DFT results

DFT-r2SCAN gives a Zn atom (bonded to 4 O; 3.89 Å from the defect) at an O vacancy holding one H (charge +1; as H on metal; the missing O was bonded to 1 Ga and 3 Zn; nearest metals Zn at 1.7 Å, Zn at 2.0 Å, Ga at 2.1 Å, Zn at 2.9 Å and Ga at 3.4 Å) in Ga-Zn-O in the amorphous phase (Ga:Zn at. ratio 1:1) (remark: not checked against measurements; a learned potential made the glass; without the cell's charged background, about 0.2 eV higher per unit of positive charge; with the core hole its sign may differ) a Zn 1s binding energy shift in the initial-state approximation, relative to the Zn mean in the pristine film of 0.14 eV and an initial-state zinc 1s core-electron binding energy minus that of the same atom without the defect of -0.05 eV.
r2SCAN molecular dynamics predicts that the recoil ejection of O from the surface of chlorinated monoclinic HfO₂(1̄11) with 2.3 terminal Cl per nm² and 6.9 bridging Cl per nm² (T = 0 K, cell area A = 1.31 nm², E_recoil = 13.65 eV, outward and ⊥ surface, O bound to 4 substrate Hf atoms, height −3.14 Å relative to the topmost atom, single trajectory) has an instantaneous E_k of O in the surface-normal direction at 96.44 fs of 2.10 eV.
HISS gives O-deficient site (V_O) with added F close to the a-HfO₂/a-SiO₂ interface (2.7 Å from interface 1 on the amorphous HfO₂ side) (remark: one site in one model; the glass itself may hold the carrier; includes a wider rearrangement of the stack; the same calculation in HSE06 missed its lab check) an E_t − E_v (+1/-1), a-HfO₂ of 5.48 eV.
DFT-PBEsol predicts that a 2-atom In cluster on bare β-Mo₂N(001) (most stable structure located, not reacted with the substrate) (remark: the same calculation in r2SCAN+rVV10 missed its lab check) has a per-atom dissociation energy of the supported cluster into isolated adatoms of -0.07 eV, a detachment energy of one atom to an isolated adatom of -0.14 eV and an E_b/n relative to isolated gas-phase atoms (positive = bound) of 3.14 eV.
PBEsol (partly with r2SCAN force constants) + T-matrix predicts that Sn incorporated on the Mg sublattice in magnesium oxide (space group Fm3̄m, No. 225) (net charge +2 e) (remark: not checked against measurements; the defect's scattering is probably a little low; a charged defect's resonance can depend on the cell's size) has a lowest resonant phonon-scattering frequency, sharp or broad, from the scattering phase shifts of 5.0 THz.
LAK ΔSCF on r2SCAN geometries predicts that a Ga atom (neighbours O at 1.83, 1.84 and 1.87 Å; H at 1.62 Å; nearest metal Ga at 3.00 Å; 1.44 Å from the defect) at an O vacancy holding one H (charge -1; as H on metal; the missing O was bonded to 1 In and 3 Ga; nearest metals Ga at 1.4 Å, Ga at 2.0 Å, Ga at 2.3 Å, In at 3.1 Å and Ga at 3.3 Å) in amorphous In-Ga oxide (In:Ga = 1:2) (remark: not checked against measurements; a learned potential made the glass; metals trap two of the electrons, and in HSE06 such forms are almost never as stable as charge +1; without the cell's charged background, about 0.2 eV higher per unit of positive charge) has a ΔBE(Ga 2p) relative to the Ga mean in the defect-free film of 0.08 eV.
DFT-r2SCAN predicts that Pd incorporated on the Y sublattice in rhombohedral yttrium oxyfluoride (space group R3̄m, No. 166) (remark: the spin is unsure) has a number of unpaired electrons (q = +1) of 2, a number of unpaired electrons (q = 0) of 1, a number of unpaired electrons (q = -1) of 0.0, a number of unpaired electrons (q = -2) of 1, a number of unpaired electrons (q = -3) of 0.0 and an on-site magnetic moment of Pd in the +1 charge state, integrated over the PAW sphere of 0.95 μ_B.
ωB97X-D3(BJ) gives the protonolysis reaction TiF₂I₂(g) + HF(g) → TiF₃I(g) + HI(g) a ΔS‡(298 K, 1 bar) relative to separated reactants on the singlet surface of -135.6 J/(mol K) and a zero-point energy of the singlet transition state relative to the separated reactants of -7.0 kJ/mol.
r2SCAN with HSE06 band edges predicts that Re incorporated on the Ga sublattice in Al₃GaP₄ (space group P4̄3m, No. 215) (ordered phase of the alloy) has a 0–0 transition energy for electron capture starting from charge state +1 of 1.37 eV, a relaxation energy E_rel (electron capture, initial charge +1) of 0.12 eV and a 300 K emission peak width (FWHM) for capture of a CBM electron by the +1 charge state of 0.19 eV.
r2SCAN ΔSCF on r2SCAN+rVV10 geometries predicts that a surface Ga atom (bonded to 3 O, and to Cl of the adsorbate; 0.1 Å below the adsorbate-free surface's top heavy atom; one of 2 alike) beside the adsorbed product of the step TiCl4 → TiCl3* + Cl* on pristine (010) facet of β-phase Ga₂O₃ (surface concentration Γ = 0.73 nm⁻²) (remark: its lab check passed, but had no case like this; the surface is metastable, as it has a lower form; the product may have lower forms) has a XPS chemical shift of Ga 2p3/2 from the substrate component of 0.64 eV, a Ga 2p3/2 initial-state shift vs. the substrate line of 0.75 eV and a relaxation contribution to the Ga 2p3/2 chemical shift with respect to the substrate peak of -0.11 eV.
r2SCAN+rVV10//rev-vdW-DF2 predicts that Ir(CH₂CHCH₂)₃* → Ir(CH₂CHCH₂)₂(CH₂CCH₂)* + H* on Ir(111) precovered with 5.6 CO/nm² (A = 1.61 nm²) (remark: the same calculation in rev-vdW-DF2 missed its lab check on clean surfaces' barriers; the barrier may be too low, as DFT didn't follow the whole path; any barrier to entering the layer is left out) has an E_TS relative to the gas-phase reactant of -1.04 eV.
optB88-vdW//rev-vdW-DF2 gives CHCCHCHCHCCH/Rh(100) (remark: the same calculation in rev-vdW-DF2 missed its lab check) an E_form using CH₄ gas and H₂ gas as references of 5.38 eV.
DD-PBE0 on HSE06 geometries gives an interstitial K atom neighboring C incorporated on the O sublattice in low quartz (silica) (charge 0, spin 1/2, about C1 symmetry, nucleus: K with 8 O at 2.48 to 3.01 Å, part of the defect, 4.96 Å from the atom with the most spin) an atomic spin population (Voronoi partitioning) of 0.000 electrons.
r2SCAN+rVV10 predicts that initially clean Ru(101̄0) after adsorption of 4.4 F atoms per nm² (cell area 0.92 nm²) (remark: its electronic state is in doubt; r2SCAN+rVV10's magnetism here may be an artefact) has an avg. Bader partial charge prior to modification, surface Ru binding 1 added F of -0.04 e, a mean atoms-in-molecules (AIM) Bader charge after the modification for surface Ru having 1 added F in its coordination shell of 0.23 e, a d_bb(Ru–Ru), mean over intact back bonds, before modification, surface Ru bonded to 1 added F of 2.627 Å and a mean interatomic distance along intact Ru–Ru back bonds in the modified surface, for surface Ru binding 1 added F of 2.647 Å.
DFT-r2SCAN predicts that an interstitial Na atom neighboring a substitutional Pt impurity in diamond cubic silicon (net charge -1 e) (remark: such values missed their lab check; the ground state's spin is unsure; one k-point can split like atoms by about 0.3 eV; the frozen core may make Si's shifts 10 to 20% too large) has a mean Si 2p BE shift vs. defect-free bulk in the initial-state approximation (4 atoms 4.2 Å from the defect centre, lower-valued of 2 groups at this distance) of -0.46 eV, an initial-state Si 2p core-level binding energy shift relative to the pristine crystal for an atom 4.2 Å from the defect center (higher value of 2 inequivalent site types at that distance) of -0.02 eV, a Si 2p ΔBE (initial state, defective minus perfect crystal, 2-atom average at 4.7 Å from the defect center) of -0.32 eV and a Si 2p ΔBE (initial state, defective minus perfect crystal, 2-atom average at 4.8 Å from the defect center) of -0.41 eV.
HSE06 on r2SCAN geometries gives the nearest metal to an H on metal at interstitial H (charge -1) in In-Ga-O in the amorphous phase (In:Ga at. ratio 1:5) (remark: such values missed their lab check; a learned potential made the glass; some sites include a lasting rearrangement of the glass; most sites probably have a lower form) a ⁷¹Ga nuclear quadrupole coupling constant C_Q (mean absolute value, 29 sites with Ga in that position) of 23.4 MHz, a min abs(C_Q) of ⁷¹Ga for 29 sites with Ga as that atom of 6.7 MHz, a maximum magnitude of C_Q(⁷¹Ga) over 29 such Ga sites of 36.8 MHz, a SD (1σ) of absolute ⁷¹Ga C_Q values (29 Ga sites) of 9.9 MHz, an average absolute C_Q of ⁷¹Ga, 14 sites with 3 O and 1 H neighbours of 26.1 MHz and an average absolute C_Q of ⁷¹Ga, 11 sites with 4 O and 1 H neighbours of 22.4 MHz.
DFT-r2SCAN gives AlAs (space group F-43m) (in hydrostatic tension) a smallest elastic wave modulus under an average linear strain of 12% of 22.6 GPa.
PW6B95-D3(BJ)//ωB97X-D3(BJ) predicts that the product complex of the gas-phase reaction Mo(N(CH3)2)4 + Si(NH2)4 → Mo(NHSi(NH2)3)(N(CH3)2)3 + HN(CH3)2 (singlet; second reactant: a molecular model of an amino group; surface modeled: silicon nitride) (remark: not checked against measurements) has an enthalpy at 298 K with respect to the infinitely separated reactants of -28.7 kJ/mol.
HSE06 ΔSCF on r2SCAN+rVV10 geometries predicts that a surface Zr atom (bonded to 6 O, and to As of the adsorbate; 1.1 Å below the adsorbate-free surface's top heavy atom) beside intact adsorbed AsH3 on bare monoclinic ZrO2(-111) (coverage 0.75 per nm²) (remark: its lab check passed, but had no case like this; less sure for a transition metal in a compound) has a XPS chemical shift of Zr 3d5/2 from the substrate component of 0.13 eV.
DD-r2SCAN predicts that Au incorporated on the Hf sublattice in HZO (space group Pc, No. 7) (spin magnetic moments of 1 and 0 μB in charge states -2 and -3, respectively) (remark: it has rearranged away from the named sites) has a mass-weighted displacement ΔQ between charge states -2 and -3 of 12.18 amu^½ Å and a largest shift in atomic position between the relaxed -2 and -3 charge states of 0.80 Å.
DD-PBE0 on HSE06 geometries predicts that Si incorporated on the Al sublattice neighboring Hf incorporated on the Al sublattice in θ-alumina (defect charge -1, electron spin 1/2, sites Al (CN 4, ⟨Al–O⟩ = 1.77 Å) and Al (CN 6, ⟨Al–O⟩ = 1.93 Å), point symmetry close to Cs) has a summed spin population Σρ(Al) of 0.36 electrons, a summed spin population Σρ(Hf) of 0.31 electrons, a summed spin population Σρ(O) of 0.33 electrons and a summed spin population Σρ(Si) of 0.01 electrons.
DFT-r2SCAN gives vanadium incorporated on the Te sublattice in alpha-tellurium dioxide a number of unpaired electrons (q = +1) of 0.0, a number of unpaired electrons (q = 0) of 1, a number of unpaired electrons (q = -2) of 1, a number of unpaired electrons (q = -3) of 2, an on-site magnetic moment of V in the 0 charge state, integrated over the PAW sphere of 0.92 μ_B and an on-site magnetic moment of V in the -2 charge state, integrated over the PAW sphere of 0.98 μ_B.
rev-vdW-DF2 gives CH₃ on Al/Ni-terminated NiAl(110) with 22.4 preadsorbed Ni atoms per nm² (A = 0.94 nm²) (remark: this method missed its lab check on clean surfaces; the surface itself rearranges; the program warned about an electronic state; the layer rearranges into a lower form than its reference) an energy of adsorption (negative = exothermic) of -2.30 eV and an adsorption energy relative to that on the clean surface (positive = destabilized) of -0.62 eV.
DFT-r2SCAN gives magnesium fluoride (space group P4₂/mnm, No. 136) (rutile-type, tension parallel to [001] (other stress components fully relaxed)) (remark: past the first instability in r2SCAN) a lowest normal-mode frequency of a small supercell at tensile strain ε = 20% (centre-of-mass translations omitted, negative for an unstable mode) of -1.74 THz, a lowest normal-mode frequency of a small supercell at tensile strain ε = 22.5% (centre-of-mass translations omitted, negative for an unstable mode) of -3.28 THz and a lowest normal-mode frequency of a small supercell at tensile strain ε = 25% (centre-of-mass translations omitted, negative for an unstable mode) of -4.70 THz.